Simulation summary

Q: What does B2GP-PLYP-D3(BJ)//ωB97X-D3(BJ) give for the gas-phase dissociative electron attachment e⁻ + Ru(EtCp)Me(CO) → Ru(EtCp)(CO)⁻ + CH3 (remark: not checked against measurements)?
A: The thermodynamic energy threshold E_thr at 0 K is 1.26 eV.

Task: estimate the rev-vdW-DF2//r²SCAN+rVV10 result for an inhibitor layer of butanal (bound by butanal + H* → C4H9O*) on Si(100)-(2×1), with one H on each dimer atom (1.18 nm² cell) (remark: r2SCAN+rVV10 missed its lab check on layers' densities and losses; this layer may not form).
Answer: reaction energy per additional molecule on increasing the coverage from 0 to 0.8 nm⁻² -1.77 eV, reaction energy per additional molecule on increasing the coverage from 0.8 to 1.7 nm⁻² -1.79 eV, reaction energy per additional molecule on increasing the coverage from 1.7 to 2.5 nm⁻² -1.83 eV, reaction energy per additional molecule on increasing the coverage from 2.5 to 3.4 nm⁻² -1.95 eV, reaction energy per additional molecule on increasing the coverage from 3.4 to 4.2 nm⁻² -1.72 eV and reaction energy per additional molecule on increasing the coverage from 4.2 to 5.1 nm⁻² -1.94 eV

Q: What does ωB97M-V//ωB97X-D3(BJ) give for the gas-phase dissociation FeCpCl⁺ → FeCp + Cl⁺ (remark: not checked against measurements; a ground state's spin is unsure; spin-contaminated)?
A: The 0 K dissociation energy is 9.46 eV.

Q: What does DD-RSH-CAM give for a chromium interstitial defect in ZB indium phosphide (remark: a lower state may be missing; a charge may not be stable; this method missed its lab check on levels)?
A: The zero-phonon transition energy for electron capture by the q = +2 defect is 1.21 eV, the reorganization energy for electron capture by the q = +2 defect is 0.22 eV, the ⟨ħω⟩ (e⁻ capture, initial q = +2) is 32 meV, the lower bound on the Huang–Rhys factor S for electron capture in charge state +2 is 6.9, the classical CC-diagram barrier to nonradiative electron trapping by a defect of charge +2 is 1.15 eV and the emission peak energy for radiative electron capture in charge state +2 is 1.00 eV.

Q: What does transition-state theory on ωB97M-V//r²SCAN+rVV10 give for Mo(CO)6 adsorbed on a full inhibitor layer of CF3COOH (bound by CF3COOH + OH* → C2O2F3* + H2O; 3.6 per nm²), less one molecule per cell, on amorphous Al2O3 with 7.2 OH per nm² (1.11 nm² cell, gas at 10 Pa) (remark: not checked against measurements; one patch of a glass that a learned potential made; the slab has a lower form; with estimated vibrations)?
A: The log10 of the fractional coverage of physisorbed or chemisorbed intact molecules in equilibrium with the gas at 250 °C, not counting reactions is -2.3.

Q: What does harmonic transition-state theory on RPBE//rev-vdW-DF2 give for the reaction CH3C(C)CCH2* → CH3C(C)CCH* + H* on Ru(0001)?
A: The log₁₀ of the forward rate constant kf (s⁻¹) at 200 °C is 9.9, the log₁₀ of the forward rate constant kf (s⁻¹) at 300 °C is 10.5, the log₁₀ of the forward rate constant kf (s⁻¹) at 400 °C is 10.9 and the log10 of the reverse rate coefficient in s⁻¹ per surface site at 300 °C, for unit coverages of the reacting species is 7.0.

Task: estimate the ωB97M-V//ωB97X-D3(BJ) result for gaseous RhCl(CO)3 (name: tricarbonylchlororhodium).
Answer: root-mean-square orbital radius r_rms of the excess electron (relaxed anion) 2.1 Å

Q: What does transition-state theory on rev-vdW-DF2//r²SCAN+rVV10 (no better than guessing on published processes) give for the initial uptake of WF6 after the inhibitor aniline (100 Pa; a layer with a one-molecule gap in each cell wherever it stays) on uncovered TiN(100) compared with amorphous Al2O3 having an OH density of 7.2 nm⁻² (P_prec = 10 Pa) (remark: this method missed its lab check on sticking probabilities; first steps on ideal surfaces, not a film's selectivity; one patch of a glass that a learned potential made; the limits are for a further step that takes 1 s or no time; the slab has a lower form; this approach missed its lab check on selectivity; uptake on TiN(100) is rough)?
A: The lower-bound log₁₀ uptake-rate ratio, TiN(100)/Al2O3, at 250 °C is -2.0 and the upper bound on log10(r_TiN(100)/r_Al2O3) at 250 °C is -1.0.

Q: What does B2GP-PLYP-D3(BJ)//ωB97X-D3(BJ) give for the gas-phase dissociative ionization e⁻ + WCl5(NHMe2) → WCl4(NHMe2) + Cl⁺ + 2 e⁻ (remark: not checked against measurements)?
A: The thermodynamic energy threshold E_thr at 0 K is 15.73 eV.

Q: What does DFT (PBEsol) give for rutile-type TiO2 with 2 substitutional Al on the Ti sublattice and 1 vacancy on the O sublattice per 16-formula-unit cell (film orientation: (110), biaxial strain: 0%, space group: Cm, configuration: lowest in energy found, axes: ideal rutile with a ≤ b, conditions: single domain, 0 K, fixed strain) (remark: the same calculation in r2SCAN+rVV10 missed its lab check; functionals disagree on whether it's polar; for one orientation of the dopants; the cell is polar, so this may be a frozen ferroelectric's response; r2SCAN+rVV10 missed a lab check of how strain shifts anatase's soft mode; undoped rutile TiO2 comes out much too soft)?
A: The out-of-plane polarization change ΔP⊥ under a field of 1 MV/cm applied in the softer sense is 11.67 μC cm⁻² and the energy density ∫E dP on charging to 1 MV/cm in the softer of the two out-of-plane directions is 5.14 J/cm³.

Task: estimate the optB88-vdW//r²SCAN+rVV10 result for the reaction MoCl5 → MoCl4* + Cl* at a full inhibitor layer of butyl(dimethylamino)dimethylsilane (bound by SiMe2(nBu)(NMe2) → SiC8H20N* + ½ H2; 2.0 per nm²), less one molecule per cell, on bare Mo(110) surface (1.54 nm² supercell) (remark: not checked against measurements; other bonds change too).
Answer: reaction energy from the separated reactants to the adsorbed products -7.15 eV

Task: estimate the r²SCAN with HSE06 band edges result for an argon interstitial defect in ferroelectric orthorhombic zirconia (best-case growth conditions for incorporation, μ_Ar = 0 eV with the elemental standard state as zero) (remark: a lower state may be missing; the guest may have taken a host atom's site; not checked against measurements).
Answer: defect formation energy of the +3 charge state for EF at the valence band edge 2.93 eV and defect formation energy of the +2 charge state for EF at the valence band edge 3.53 eV

Task: estimate the r2SCAN meta-GGA result for phosphorus at the nickel position in dinickel silicide in Pnma (Ni 4c site with nearest-neighbor Si at 2.32 Å).
Answer: ΔV_rel, 192-site supercell 4.0 Å3, minimum interatomic distance between the defect atom and Ni 2.21 Å, off-centre displacement of the P defect atom from its site 0.35 Å and net atomic charge of the P defect atom from Bader analysis -0.57 e

Task: estimate the PBEsol ΔSCF on r²SCAN+rVV10 geometries result for a Sn atom (bonded to 4 Cl, and to N of the surface) of intact adsorbed SnCl4 on NH2- and NH-covered beta-phase Si3N4(0001) (6.0 and 6.0 per nm², respectively) (surface coverage 0.67 nm⁻²) (remark: its lab check passed, but had no case like this; its calibration, in a metal, may not carry over; less sure, as electrons probably drifted into a level that the hole pulls down).
Answer: Sn 3d5/2 BE (vs. E_vac of the adsorbate-free surface, one-point calibration to experiment) 491.49 eV

Q: What does r²SCAN+rVV10 give for an inhibitor layer of p-toluidine (bound by toluidine → C7H8N* + ½ H2) on bare W(110) (1.48 nm² cell, 0.7 molecules per nm²)?
A: The mean surface-adsorbate C-W bond length is 2.44 Å, the mean surface-adsorbate N-W bond length is 2.24 Å, the mean Bader (QTAIM) charge of a molecule's largest adsorbed fragment is -1.34 e and the shift in the slab cell's dipole moment on inhibitor coverage, relative to the uninhibited surface (positive end towards vacuum counted as positive) is 0.91 e Å.

Q: What does r²SCAN+rVV10 give for wz-GaN with a cation-site B concentration of 16.7% (unstressed, disorder represented by a single Ga40B8N48 quasirandom cell)?
A: The mean atomic charge of Ga from Bader analysis is 1.66 e, the mean atomic charge of B from Bader analysis is 2.21 e and the mean atomic charge of N from Bader analysis is -1.75 e.

Task: estimate the r2SCAN meta-GGA result for an O atom (bonded to 1 In and 3 Zn; 3.84 Å from the defect) at interstitial H (charge +1; as a hydroxyl; nearest metals Zn at 2.2 Å, Ga at 2.4 Å, Zn at 2.6 Å, Zn at 2.7 Å and In at 2.7 Å) in amorphous InGaZnO4 (cooled at 270 K/ps) (remark: not checked against measurements; a learned potential made the glass; without the cell's charged background, about 0.2 eV higher per unit of positive charge; with the core hole its sign may differ).
Answer: initial-state contribution to the O 1s binding energy shift from the average over O atoms in the defect-free film 0.40 eV and change in the atom's initial-state O 1s binding energy on introducing the defect 0.24 eV

Task: estimate the r²SCAN ΔSCF result for an O atom (neighbours Ga at 1.84 Å (which has 4 O), Ga at 1.88 Å (3 O), In at 2.14 Å (5 O); 2.81 Å from the defect) at interstitial H (charge -1; as H on metal; nearest metals Ga at 1.5 Å, Ga at 2.8 Å, Ga at 3.1 Å, Ga at 3.3 Å and In at 3.4 Å) in a-InGaO (In:Ga = 1:5) (remark: not checked against measurements; a learned potential made the glass; usually not the lowest form at this charge; without the cell's charged background, about 0.2 eV higher per unit of positive charge).
Answer: O 1s chemical shift in binding energy, referenced to the average of all O sites in the defect-free film -0.11 eV

Q: What does rev-vdW-DF2 give for BN surface species on a RuAl(100) slab with aluminum termination (remark: this method missed its lab check)?
A: The formation energy referenced to gas-phase BH3, NH3 and H2 is -0.52 eV.

Task: estimate the rev-vdW-DF2//r²SCAN+rVV10 result for the reaction [C5H7O2]* + Zr(NMe2)4 → NMe2* + [C5H7O2]Zr(NMe2)3* (Zr(NMe2)4 = tetrakis(dimethylamido)zirconium) at a full inhibitor layer of acetylacetone (enol) (bound by Hacac → C5H7O2* + ½ H2; 2.7 per nm²) on bare Cu(111) surface (1.48 nm² supercell) (remark: not checked against measurements; from a constrained structure, not a true saddle).
Answer: ETS − E(separated reactants) -0.12 eV and surface reaction barrier starting from the adsorbed state 0.49 eV

Q: What does transition-state theory on HSE06-D3(BJ)//r²SCAN+rVV10 with a CCSD(T) cluster correction give for the etch step (*O)3Ge(OH) + HF(g) → (*O)3GeF + H2O(g) (HF replacing OH; Ge in place of the reacting Si atom) on OH-terminated SiO2(101) (α-cristobalite, single silanols, 4.9 OH nm⁻²) (1.63 nm² surface cell) (remark: r2SCAN+rVV10 missed its lab check on barriers)?
A: The common logarithm of the rate in s⁻¹ per empty site for crossing the barrier from the gas at 1 Torr and 25 °C is -6.9, the common logarithm of the rate in s⁻¹ per empty site for crossing the barrier from the gas at 1 Torr and 250 °C is -3.0, the common logarithm of the rate in s⁻¹ per empty site for crossing the barrier from the gas at 1 Torr and 600 °C is -0.9, the log₁₀[k(25 °C)/s⁻¹] for reaction from the adsorbed complex is -5.5, the log₁₀[k(250 °C)/s⁻¹] for reaction from the adsorbed complex is 2.2 and the log₁₀[k(600 °C)/s⁻¹] for reaction from the adsorbed complex is 6.3.

Task: estimate the optB88-vdW//PBE0-D3(BJ) result for the gas-phase reaction cyclo[CH(CH3)CH2CH2CH2CH2] → cyclo[CH(CH3)CH2CH2CHCH] + H2 (remark: not checked against measurements).
Answer: molar enthalpy of reaction at 298 K 100.0 kJ mol⁻¹

Q: What does DFT-LDA give for wurtzite AlN with Gd on 8.33% of the cation sites ((0001) film at +2% biaxial strain, one quasi-random Al44Gd4N48 cell, single domain) (remark: the same calculation in r2SCAN+rVV10 missed its lab check)?
A: The d33,eff of a clamped film along the film normal is 8.17 pm/V.

Task: estimate the r2SCAN meta-GGA result for an O vacancy near the interface of monoclinic HfO2(001) on amorphous SiO2 (0.6 Å into the amorphous SiO2 from interface 2, at a site bonded to 1 Hf + 1 Si) (remark: one site in one model; the same calculation in HSE06 missed its lab check).
Answer: thermodynamic transition level ε(0/-1) referenced to the valence band maximum of monoclinic HfO2 4.46 eV